Computed values

Q: What does binary-encounter-Bethe (BEB) theory on G0W0 levels//ωB97X-D3(BJ) give for gaseous Sb(NH2)2 (name: diamidoantimony) (remark: not checked against measurements)?
A: The total EI cross section (8 eV) is 0.207 Å², the total EI cross section (10 eV) is 0.718 Å², the total EI cross section (12 eV) is 1.55 Å², the total EI cross section (15 eV) is 3.06 Å², the total EI cross section (20 eV) is 5.40 Å² and the total EI cross section (30 eV) is 8.46 Å².

Task: estimate the r2SCAN result for an O vacancy near the interface of HfO2/SiO2 on Si(001) (model 2) (2.4 Å into the amorphous SiO2 from interface 3, the second interface of SiO2 with HfO2, at a site bonded to 2 Si) (remark: one site in one model; one charge is only metastable; the same calculation in HSE06 missed its lab check).
Answer: thermodynamic charge-state transition energy (+2/0) from the top of the silicon valence band -0.89 eV

Q: What does r2SCAN+rVV10 give for the band of the O-H stretch of OH bonded to Hf (the highest in wavenumber of 3 such; one mode per cell) at the reacting site before the step Hf-O-H* + SiMe3(NMe2) → Hf-O-SiMe3* + HNMe2 (earlier: HfCl4 binds at O-H and loses Cl as HCl, then H2O replaces the grafted group's Cl with OH, releasing HCl (three times)) on low-cristobalite SiO<sub>2</sub>(101) (single-silanol coverage: 4.9 nm⁻²) (cell covering 1.6 square nanometres) (remark: not checked against measurements)?
A: The infrared intensity per cell for polarization perpendicular to the surface is 100 km/mol.

Q: What does optB88-vdW//rev-vdW-DF2 give for the reaction Al(Me-amd)(CH3)* → Al(Me-amd)* + CH3* on Al/Cu-terminated θ-CuAl2(101) (Me-amd: N,N'-dimethylacetamidinate) (remark: the same calculation in rev-vdW-DF2 missed its lab check)?
A: The activation barrier relative to the adsorbed reactant is 0.74 eV.

Task: estimate the PBEsol ΔSCF on r2SCAN+rVV10 geometries result for a Ni atom (in C5H5Ni; bonded to 5 C, and to 3 O of the surface) of the adsorbed product of the step O-H* + NiCp2 → O-Ni(C5H5)* + CpH on hydroxylated α-Al2O3(0001), with 15.3 bridging OH per nm² (coverage 0.73 per nm²) (remark: not checked against measurements; the product may have lower forms; about the mean of a spin-split line; functionals disagree widely; less sure for a transition metal in a compound).
Answer: Ni 2p3/2 XPS peak shift in binding energy, referenced to Ni with 4 bonded C neighbours in Ni(CO)<sub>4</sub> vapour -4.28 eV

Q: What does PBEsol give for the band of the C-H stretch of CH bonded to two C and W (mixed with the C-H stretch of CH bonded to two C and two W; the 3rd highest in wavenumber of 3 such; one mode per cell) at the reacting site after the step aniline → NHPh* + H* (aniline dissociates at a bond to H) on bare tungsten (110) substrate (cell covering 1.1 square nanometres) (remark: not checked against measurements; the product may have lower forms)?
A: The infrared intensity per cell for polarization perpendicular to the surface is 0.1 km/mol.

Q: What does r2SCAN+rVV10 give for an unsupported (001) nanosheet comprising 6 cationic layers of m-Hf<sub>0.5</sub>Zr<sub>0.5</sub>O<sub>2</sub> (P21/c) (Hf and Zr in alternate planes, 2×1 cell, bare, doped with 1 Ti for Hf per 53 Å² cell, dopants in the middle layers) (remark: not checked against measurements; the k-mesh can miss a band edge)?
A: The ionisation energy at the face with the higher vacuum level before doping is 7.88 eV, the IE at the face with the lower vacuum level in the undoped film is 7.33 eV, the χ at the face whose vacuum level was higher before doping is 4.64 eV, the χ, face with the lower vacuum level pre-doping is 4.10 eV and the calculated E<sub>g</sub> (counting any surface states) is 3.2 eV.

Q: What does harmonic transition-state theory on optB88-vdW//rev-vdW-DF2 give for the reaction Ni(CO)4* → Ni(CO)3* + CO* on Si-terminated NiSi2(111) precovered with 2.6 N(CH3)2 per nm² (1.15 nm² cell) (remark: the same calculation in rev-vdW-DF2 missed its lab check on clean surfaces' barriers; an adsorbed state may be short-lived; may be too fast, as any rise to the separated fragments isn't counted)?
A: The log10 of the rate constant of the forward reaction in s⁻¹ at 200 °C is 0.1, the log10 of the rate constant of the forward reaction in s⁻¹ at 300 °C is 2.0 and the log10 of the rate constant of the forward reaction in s⁻¹ at 400 °C is 3.3.

Q: What does TASK give for an O vacancy with 2 N in place of 2 O beside it near the interface of amorphous Al2O3 on β-Ga2O3(-201) (z = 1.1 Å into amorphous Al<sub>2</sub>O<sub>3</sub>, with z = 0 at interface 1) (remark: one site in one model; one charge is only metastable; involves a charge at which two N have bonded as N2 or its anion; the defect moves or rebonds away from this site; includes a wider rearrangement of the stack; the same calculation in HSE06 missed its lab check)?
A: The (+3/+2) trap energy level above the β-Ga<sub>2</sub>O<sub>3</sub> valence band (E<sub>T</sub> − E<sub>V</sub>) is -0.63 eV.

Task: estimate the optB88-vdW//rev-vdW-DF2 result for SiH<sub>3</sub>Cl adsorbed on the mixed cobalt/silicon-terminated (100) face of CoSi already covered with 3.4 CH<sub>2</sub>CHCH<sub>2</sub> species per square nanometer (1.17 nm² of surface per periodic cell) (remark: the same calculation in rev-vdW-DF2 missed its lab check on clean surfaces; the layer rearranges into a higher form than its reference, and a lower one may exist; it may split as it lands).
Answer: energy of adsorption (negative = exothermic) -0.88 eV and coverage-induced change in adsorption energy from the clean surface (positive if weaker) 0.61 eV

Task: estimate the r2SCAN ΔSCF result for a Ga atom (neighbours O at 1.80, 1.83 and 1.93 Å; H at 1.62 Å; nearest metal Ga at 3.08 Å; 1.62 Å from the defect) at an O vacancy holding one H (charge +1; as H on metal; the missing O was bonded to 1 In, 2 Ga and 1 Zn; nearest metals Ga at 1.8 Å, Zn at 2.1 Å, Ga at 2.3 Å, In at 2.4 Å and Ga at 3.5 Å) in non-crystalline In–Ga–Zn oxide with [In]:[Ga]:[Zn] = 1:4:1 (remark: not checked against measurements; a learned potential made the glass; without the cell's charged background, about 0.2 eV higher per unit of positive charge).
Answer: XPS chemical shift ΔE<sub>b</sub> of the Ga 2p level relative to its mean in the defect-free film 0.23 eV

Task: estimate the harmonic transition-state theory on r2SCAN+rVV10//rev-vdW-DF2 result for CH<sub>3</sub>CH(CH<sub>3</sub>)NCCH<sub>3</sub>(a) → CH<sub>3</sub>C(CH<sub>3</sub>)NCCH<sub>3</sub>(a) + H(a) on the Al-terminated (10-11) face of Ni<sub>2</sub>Al<sub>3</sub> (remark: the same calculation in rev-vdW-DF2 missed its lab check on barriers).
Answer: log10 of the rate constant of the forward reaction in s⁻¹ at 200 °C 1.3, log10 of the rate constant of the forward reaction in s⁻¹ at 300 °C 3.4, log10 of the rate constant of the forward reaction in s⁻¹ at 400 °C 4.9 and lg(k<sub>rev</sub>/s⁻¹) at 300 °C, site-normalised, unit coverages 6.0

Q: What does PBEsol give for Sb at the Σ3 (111)[1-10] symmetric tilt grain boundary in fcc Cu (one solute atom per 0.66 nm²) (remark: only its sign in r2SCAN was checked against measurements)?
A: The Rice-Wang change in work of separation per solute atom, solute at its most stable site on either fracture surface (negative if embrittling) is -1.81 eV.

Task: estimate the DD-PBE0 on HSE06 geometries result for the Y<sub>Zr</sub>–La<sub>Zr</sub> complex in ordered Hf<sub>0.5</sub>Zr<sub>0.5</sub>O<sub>2</sub> (No. 7) (polar orthorhombic phase, Hf and Zr in alternate (001) planes, charge -1, spin 1/2, about C1 symmetry, nucleus: La with 8 O at 2.29 to 2.94 Å, part of the defect, 2.29 Å from the atom with the most spin) (remark: this charge is never the stable one).
Answer: N↑ − N↓ in the atom's Voronoi cell 0.035 electrons

Q: What does ωB97M-V without VV10//ωB97X-D3(BJ) give for gaseous Fe(CO)4(N2) (name: tetracarbonyl(dinitrogen)iron) (remark: not checked against measurements)?
A: The rotationally averaged electronic polarisability in the static limit is 15.5 Å³.

Q: What does r2SCAN on HSE06 geometries give for the Fe<sub>Ga</sub>–Al<sub>Ga</sub> complex in β-Ga<sub>2</sub>O<sub>3</sub> (No. 12) (charge +1, spin 2, on the Ga site with 6 O at a mean 2.00 Å and the Ga site with 6 O at a mean 2.00 Å, about C1 symmetry, nucleus: O with 2 Ga at 1.87 to 1.99 Å, 1 Al at 1.97 Å and 1 Fe at 2.18 Å, 2.18 Å from the atom with the most spin) (remark: the ground state is unsure)?
A: The nuclear quadrupole coupling constant of ¹⁷O is -2.37 MHz and the N↑ − N↓ in the atom's Voronoi cell is 0.094 electrons.

Task: estimate the PBEsol result for polar o-HfO<sub>2</sub> with 6.25% of the cations replaced by Ho and 1.56% of the O sites left vacant as compensation (stress-free, one Hf<sub>30</sub>Ho<sub>2</sub>O<sub>63</sub> SQS, monodomain, 1 = long axis, 3 = polarization direction with fluorite as the nonpolar reference) (remark: not checked against measurements).
Answer: stiffness coefficient C11 371 GPa, stiffness coefficient C22 380 GPa, stiffness coefficient C33 376 GPa, stiffness coefficient C23 128 GPa, stiffness coefficient C13 118 GPa and stiffness coefficient C12 149 GPa

Task: estimate the DD-r2SCAN result for the Mg<sub>Al</sub>–Be<sub>Al</sub> complex in AlN (most favourable atomic arrangement for each defect charge) (remark: the pair may not be bound; not checked against measurements).
Answer: V<sub>rel</sub> (q = -2, E<sub>F</sub> = VBM) 1.7 Å³, relaxation volume at charge -2, Fermi level at the bottom of the conduction band -12.3 Å³, rate of change of the formation energy with equibiaxial tensile strain in (001), charge -2, Fermi level at the top of the valence band -270 meV/%, strain sensitivity of the defect formation energy under [100] uniaxial tensile stress, signed minimum over orientations (q = -2, Fermi level at VBM) -98 meV/% and strain coefficient of the formation energy (tension positive) for uniaxial loading along [100] with free lateral relaxation, most positive over orientations, charge -2, Fermi level at E<sub>V</sub> -93 meV/%

Q: What does r2SCAN+rVV10//rev-vdW-DF2 give for the reaction Al(N(CH3)2)(hfac)* → Al(hfac)* + N(CH3)2* on Al/Cu-terminated η2-CuAl(001) (axes b < c < a) (hfac: hexafluoroacetylacetonate) (remark: this method puts whole depositions too far uphill)?
A: The ΔE<sub>rxn</sub> (species adsorbed separately) is 1.01 eV.

Task: estimate the r2SCAN result for an O atom (bonded to 1 In and 2 Ga; 3.01 Å from the defect) at an O vacancy (charge +2; the missing O was bonded to 4 In; nearest metals In at 2.2 Å, In at 2.4 Å, In at 2.6 Å, Ga at 2.7 Å and In at 2.8 Å) in amorphous In-Ga-Zn oxide (In:Ga:Zn = 2:3:1) (remark: not checked against measurements; a learned potential made the glass; without the cell's charged background, about 0.2 eV higher per unit of positive charge; with the core hole its sign may differ).
Answer: initial-state chemical shift of the O 1s binding energy from its mean in the defect-free film 0.41 eV and initial-state oxygen 1s core-electron binding energy minus that of the same atom without the defect 0.10 eV

Task: estimate the r2SCAN+rVV10 on r2SCAN geometries result for one Ir interstitial in carbon-doped oxide (SiCOH) with one in four bridges being CH<sub>2</sub> (cell average, taking the minimum-energy configuration from each cell) (remark: not checked against measurements; the glass is a bond-switching model).
Answer: transition level ε(+/0) measured from the VBM 2.10 eV and transition level ε(0/-) measured from the VBM 3.20 eV

Task: estimate the RPBE//rev-vdW-DF2 result for CH<sub>3</sub>CH(CH<sub>3</sub>)NCCH<sub>3</sub>* → CH<sub>3</sub>CH(CH<sub>3</sub>)NCCH<sub>2</sub>* + H* on the Ni/Si-terminated NiSi(010) surface (lattice parameters b < a < c).
Answer: activation barrier relative to the adsorbed reactant 1.11 eV

Task: estimate the r2SCAN result for a Ga atom (bonded to 5 O at 1.83 to 2.22 Å) (the lower in coupling of 2 such) in amorphous In-Ga-Zn oxide (In:Ga:Zn = 3:2:1) (defect-free, quenched sample 4) (remark: such values missed their lab check; a learned potential made the glass).
Answer: C_Q (e²qQ/h) of ⁷¹Ga -24.1 MHz and electric-field-gradient (EFG) asymmetry η 0.83

Task: estimate the r2SCAN+rVV10 result for the reaction Si-H + CH3OH → Si-OCH3 + H2 of one molecule with one Si-H bond in hydrogenated amorphous silicon (a-Si:H) containing 10% hydrogen (H<sub>12</sub>Si<sub>108</sub> supercell) (at one 1.5 Å bond picked for a low transition state, with the attacked Si bonded to H at 1.50, Si at 2.32, Si at 2.36 and Si at 2.37 Å, and the leaving H to 1 Si, in the product) (remark: a learned potential made the glass).
Answer: separation between the Si under attack and the incoming molecule's O 1.66 Å